Within r2SCAN+rVV10, the reaction O-Ge(OEt)3* + Te(SiMe3)2 → O-Ge(OEt)2(Te(SiMe3))* + SiMe3(OEt) (ligand swap with a co-reactant; following O-H* + Ge(OEt)4 → O-Ge(OEt)3* + EtOH; the grafted Ge is bonded to one O of the surface) on low-cristobalite SiO2(101) carrying 4.9 single (Q³) SiOH groups per 100 Å² (1.63 nm² supercell) (remark: not checked against measurements) is found to have an adsorption energy E_ads of the reactant (negative = exothermic) of -0.69 eV, a reaction energy with reactants and products at infinite separation of -0.80 eV, a reaction energy ΔE at the best site sampled, with reactants and products at infinite separation of -0.93 eV, a reaction energy from isolated reactants to adsorbed products (before desorption) of -1.40 eV and a ΔE for desorption of the volatile product of 0.60 eV.
Br/ZrN(100) with 7.2 Br atoms nm⁻² adsorbed on the originally clean surface (0.84 nm² surface cell) was studied in RPBE//r2SCAN+rVV10, where its work function Φ equals 5.26 eV and its work function shift with respect to the unmodified surface equals 3.13 eV.
An ordered alloy with P on 1 of 16 W sites in W [Im-3m] (W15P cell in Pm-3m, no net charge, uniaxial-stress tension in [100], other stress components zero) was studied in r2SCAN, where its ε_trans (⊥ load, ⊥ [010]) at ε_axial = +13.9% equals -4.4 %, its ε_trans (⊥ load, ⊥ [010]) at ε_axial = +15% equals -4.8 %, its ε_trans (⊥ load, ⊥ [010]) at ε_axial = +16.2% equals -5.4 % and its ε_trans (⊥ load, ⊥ [010]) at ε_axial = +17.5% equals -5.9 %.
Within r2SCAN, the Ge_Ga-Li_Ga associate in GaN (spin-polarized, total moment 1 μB at charge state 0 and 0 μB at charge state -1) (remark: such values missed their lab check) is found to have a ħω_eff, charge state q = 0, along the 0/-1 configuration coordinate of 30 meV, a relaxation energy in charge state -1, from the equilibrium geometry of charge state 0 of 0.58 eV, a Huang–Rhys factor in charge state -1, starting from the geometry of charge state 0 of 12, a ħω_eff, charge state q = -1, along the 0/-1 configuration coordinate of 44 meV and a full width at half maximum of the emission band at 0 K for electron capture at charge 0 of 0.45 eV.
A Si atom (bonded to 1 O at 1.66 Å, 2 Si at 2.36 to 2.61 Å and 1 Ge at 2.40 Å; 1.4 Å from the defect's centre; 0.8 Å into the Si0.5Ge0.5 from the interface) at an O vacancy (charge 0; 0.4 Å into the Si0.5Ge0.5 from the interface) in a stack of SiO2/Si0.5Ge0.5(001) strained to Si was studied in HSE06 ΔSCF (remark: atoms' shifts narrowly missed their lab check; one small model of the interface; the alloy is an ordered stand-in; the frozen core made Si's shifts 12% too large in test molecules), where its Si 2p BE shift vs. the same atom without the defect equals -0.61 eV.
Within r2SCAN+rVV10, a Cl atom (bonded to Hf, and to 2 Ga of the surface) of intact adsorbed HfCl4 on bare (010) β-Ga2O3 (areal coverage of 0.73 per square nanometer) (remark: the surface is metastable, as it has a lower form; at best metastable, as a reacted form is lower; a bond of the surface opens) is found to have a r(Cl-Hf) of 2.64 Å, a shortest Cl–Ga bond length to the surface of 2.42 Å, a d_max(Cl–Ga) to the surface of 2.51 Å and a height above the topmost non-hydrogen atom of the adsorbate-free surface of 1.5 Å.
zinc-blende-type ZnS alloyed with Mg at a cation fraction of 8.33% (fully relaxed Zn44Mg4S48 supercell, one special quasi-random structure) was studied in HSE06 on r2SCAN+rVV10 geometries (remark: this method missed its lab check), where its theoretical energy gap (counting any defect levels) equals 3.5 eV.
Within optB88-vdW//rev-vdW-DF2, the dissociation step *CHC(O)CCHCHC → *CCHCHCCO + *CH on the (111) facet of Pt (remark: not checked against measurements) is found to have an energy of reaction with all species adsorbed separately of -0.65 eV.
the gas-phase oxidative addition Ir(hfac)(CO) + N2H4 → Ir(hfac)(NH2)2(CO) (hfac: hexafluoroacetylacetonate) was studied in PW6B95-D3(BJ)//ωB97X-D3(BJ) (remark: the same calculation in ωB97M-V missed its lab check on activation energies; spin-contaminated), where its enthalpy of activation at 298 K (singlet pathway, from separated reactants) equals -16.5 kJ mol⁻¹.
Within r2SCAN, an O atom (bonded to 4 In; 2.84 Å from the defect) at two interstitial H from a split H2 (charge 0; as one H on metal and a hydroxyl; the metals nearest to either H are In at 1.7 Å, In at 2.7 Å, In at 2.8 Å, In at 2.9 Å and In at 3.2 Å) in a-In2O3 (remark: not checked against measurements; a learned potential made the glass; includes a lasting rearrangement of the glass; with the core hole its sign may differ) is found to have an O 1s binding energy shift without final-state effects, relative to the O average in the defect-free film of 0.65 eV and an initial-state O 1s core-level binding energy shift relative to the same atom in the defect-free structure of 0.14 eV.
An In atom (with a share of the trapped electrons; neighbours O at 2.19, 2.19, 2.37 and 2.38 Å; nearest metal Ga at 2.64 Å; 4.89 Å from the defect) at an O vacancy holding one H (charge -1; as H on metal; the missing O was bonded to 1 In, 1 Ga and 1 Zn; nearest metals Zn at 1.7 Å, In at 2.0 Å, Ga at 2.6 Å, Ga at 3.4 Å and Ga at 3.6 Å) in amorphous InGaZnO4 (cooled at 3 K/ps) was studied in LAK on r2SCAN geometries (remark: such values missed their lab check, which had only other elements; a learned potential made the glass; metals trap two of the electrons, and in HSE06 such forms are almost never as stable as charge +1; the sign means little, as η is near 1), where its quadrupole coupling constant C_Q of ¹¹⁵In equals -422 MHz and its asymmetry parameter η of the electric field gradient tensor equals 0.94.
titanium-doped 2H-MoS2 (P63/mmc) at a doping concentration of 2.3×10²¹ cm⁻³ (12.5% of Mo sites) (neutral dopants periodically arranged in the layered bulk, cell fixed to the undoped r2SCAN+rVV10 one, spin-orbit interaction omitted) was studied in r2SCAN on r2SCAN+rVV10 geometries (remark: the same calculation in HSE06 missed its lab check), where its theoretical doping-induced band gap change between the host-like band edges equals -0.286 eV.
Within r2SCAN+rVV10 on r2SCAN geometries, cleavage through a sheet of Sn on Si sites in the (001) plane of MoSi2 [I4/mmm] (C11b structure, 2.44 Sn per nm² or 1 per 4 primitive cells of the plane, charge-neutral cell, cleaved between atomic planes 1.33 Å apart, Si-terminated on both sides) (remark: not checked against measurements) is found to have a change in relaxed ideal work of fracture per Sn atom (energy at the new surface minus that in the bulk, negative if embrittling) of -2.55 eV, a relative change in relaxed work of separation with respect to the pure crystal of -18.2 % and a Griffith work of fracture after relaxation (both fracture surfaces together) of 4.48 J/m^2.
Within DD-PBE0 on HSE06 geometries, the Ga_Hf-Ti_Hf associate in ZrHfO4 [Pc] (polar orthorhombic phase, Hf and Zr in alternate (001) planes, charge 0, spin 1/2, about C1 symmetry, nucleus: Hf with 7 O at 2.10 to 2.28 Å, 3.5 Å from the atom with the most spin) (remark: hardly checked against measurements for such a metal; a lower, rearranged state exists; the isotropic part lacks core polarization) is found to have an A_iso(¹⁷⁷Hf) of -13.5 MHz and a dipolar ¹⁷⁷Hf hyperfine coupling constant T (A∥ = a_iso + 2T) of 0.38 MHz.
A free-standing 0.63 nm diameter [110] nanowire of Al3Ru2 [I4/mmm] (modeled as a periodic Al6Ru4 cell of 10 atoms) was studied in r2SCAN (remark: not checked against measurements; magnetic here, unlike the bulk, perhaps spuriously), where its energy per atom relative to the bulk crystal at 0 K equals 1.369 eV per atom and its excess energy normalized by the nominal surface area at 0 K equals 2.55 J/m^2.
An In atom (bonded to 6 O; 3.89 Å from the defect) at an O vacancy holding one H (charge -1; as H on metal; the missing O was bonded to 2 In and 1 Ga; nearest metals In at 1.6 Å, Ga at 1.8 Å, In at 2.5 Å, Ga at 3.1 Å and Ga at 3.3 Å) in a-InGaO (In:Ga = 1:2) was studied in HSE06 on r2SCAN geometries (remark: such values missed their lab check, which had only other elements; a learned potential made the glass; metals trap two of the electrons, and in HSE06 such forms are almost never as stable as charge +1), where its quadrupole coupling constant C_Q of ¹¹⁵In equals -158 MHz.
Within r2SCAN+rVV10, a surface Si atom (bonded to 3 Co and Si, and to N of the adsorbate; 0.1 Å above the adsorbate-free surface's top heavy atom) beside intact adsorbed Al(NMe2)3 on pristine CoSi2(111) terminated by a complete Si–Co–Si triple layer (areal coverage of 0.91 per square nanometer) is found to have a d_min(Si–Co) of 2.29 Å, a largest bond length d(Si–Co) of 2.30 Å, a bonded Si–Si distance of 2.58 Å and a Si–N bond length to the adsorbate of 1.92 Å.
Within B3LYP-D4/C-PCM, the aqueous cleavage of the Al-N bond of Al(OH)F(H2O)-NHAl(OH)2(H2O) (a cluster model of AlN) by H3PO4 (3 further explicit waters, etchant at 1 mol/L, a path on which the metal first binds the new group) (remark: this method missed its lab check; rough, as its top isn't a saddle; the metal has fewer neighbors than in many solids, so may react far more easily than its film; the metal may hold too few waters; ωB97M-V's barriers on metals are below measured ones; forms with a further bridge, which can be much lower, were left out) is found to have a Gibbs free energy rise ΔG (25 °C, between the two barrier-defining points of ωB97M-V) of 61.7 kJ mol⁻¹.
Within HISS + one-dimensional multiphonon theory with HSE06 coupling, As on O's site in wurtzite ZnO [P63mc] (net spin 0 μB at charge +3 and 1 μB at charge +2) (remark: it has rearranged away from the named sites; the same atoms are lower as another defect; a lower electronic state was found; one charge is never the lowest (negative U); one vibration describes it poorly; from an extrapolated curve; other routes probably dominate; near or past the s-wave limit, so it only shows fast capture; such values missed their lab check badly, and real capture can be far faster) is found to have an electron capture cross-section σn at 300 K via direct multiphonon emission, defect charge q = +3 before capture of 6.5e-14 cm².
Within HISS, Hf-site In near the a-HfO2/a-InGaZn4O7 interface (a-HfO2 side, 0.6 Å from interface 2, site with 7 O nearest neighbors) (remark: one site in one model; a metastable level in HSE06; involves a charge at which the stack's own anions bond to each other; not converged with the cell's size; the same calculation in HSE06 missed its lab check) is found to have a (+1/0) charge transition level above the a-InGaZn4O7 VBM of 2.58 eV.
Within optB86b-vdW, monolayer ZrS2 on a polar monolayer of CuInP2Se6 (√3×√3 on 1×1 cells, rotated by 30°, the polar layer strained to fit, the polar layer's dipole towards ZrS2, which lies on its side with the Cu) (remark: not checked against measurements; rough, as the gap is nearly or fully closed) is found to have a theoretical energy gap of 0.1 eV.
Sr on Al's site in Al4Sb3As [P-43m] (an ordered alloy) was studied in HSE06 (remark: not checked against measurements), where its zero-phonon line (ZPL) for electron capture at q = 0 equals 1.01 eV, its lattice relaxation energy for electron capture by the 0 charge state equals 0.22 eV, its mean phonon energy Eph for capture of an electron by the 0 charge state equals 21 meV, its classical activation energy for non-radiative electron capture by a centre of charge 0 equals 0.73 eV, its emission peak energy for radiative electron capture in charge state 0 equals 0.79 eV and its full width at half maximum of the emission band at 300 K for electron capture at charge 0 equals 0.26 eV.
An O atom (bonded to 1 In and 2 Ga; 3.49 Å from the defect) at an O vacancy (charge 0; the missing O was bonded to 3 Ga; nearest metals Ga at 1.5 Å, Ga at 1.6 Å, Ga at 2.6 Å, Ga at 3.5 Å and Zn at 3.5 Å) in amorphous indium gallium zinc oxide with an atomic ratio of In:Ga:Zn = 1:4:1 was studied in r2SCAN (remark: not checked against measurements; a learned potential made the glass; with the core hole its sign may differ), where its O 1s binding energy shift without final-state effects, relative to the O average in the defect-free film equals -0.20 eV and its initial-state O 1s core-level binding energy shift relative to the same atom in the defect-free structure equals 0.22 eV.
Within HSE06, the Si_Hf-Si_Hf associate in baddeleyite-type HfO2 (charge -1, spin 1/2, about C1 symmetry, nucleus: Si with 3 O at 1.67 to 1.70 Å, part of the defect and with the most spin) (remark: this charge is never the stable one) is found to have an integrated spin magnetization in the atom's Voronoi volume of 0.610 electrons, a l = 0 projected spin population in the atom's PAW sphere of 0.177 electrons, a PAW-sphere p spin population of the atom of 0.172 electrons and an atomic d spin population ρd (PAW sphere) of 0.006 electrons.